{"formula": "step in which adsorbed CH3C(C)C(C)CH2 and adsorbed O react to give adsorbed CH3C(C)C(C)CH and adsorbed OH on Ru(10-11)", "xc": "r²SCAN+rVV10//rev-vdW-DF2", "remark": "not checked against measurements", "reaction energy (each species adsorbed separately) [eV]": 0.54}
{"formula": "step in which adsorbed MoO(OH) and adsorbed H react to give adsorbed MoO and adsorbed H2O on Mo(111)", "xc": "rev-vdW-DF2", "remark": "this method puts whole depositions too far uphill", "reaction energy (each species adsorbed separately) [eV]": 1.44}
{"formula": "amorphous SiO2 surface with an OH density of 4.1 nm⁻²", "case": "reaction O-H* + Ru(PhEt)(Et-chd) → O-Ru(PhEt)(Et-chd·H)* (Ru(PhEt)(Et-chd) = (1-ethyl-1,4-cyclohexadiene)(ethylbenzene)ruthenium) at a full inhibitor layer of (dimethylamino)trimethylsilane (bound by SiMe3(NMe2) + H* → SiC3H9* + C2H7N; 2.8 per nm²), less one molecule per cell,, slab cell with a surface area of 1.45 nm²", "xc": "rev-vdW-DF2//r²SCAN+rVV10", "remark": "not checked against measurements; one patch of a glass that a learned potential made; the slab has a lower form", "reaction energy (from the separated reactants to the adsorbed products) [eV]": 0.03}